r2SCAN meta-GGA predicts that B19 TiPt (Pmma) (-2% biaxial strain in the (001) plane) has a distance from titanium to the furthest atom in its first coordination sphere of 2.965 angstrom and a strain along the (001) plane normal of 1.564 %.